DFT results

| crystal | symmetry | case | theory | result |
|---|---|---|---|---|
| TaB | Cmcm | (111) surface | r2SCAN+rVV10 | surface energy 3.66 J/m² |
| trigonal Bi2Ge2Se5 | P-3m1, No. 164 | - | r2SCAN meta-GGA | shear modulus 19 GPa; Young's modulus 46 GPa |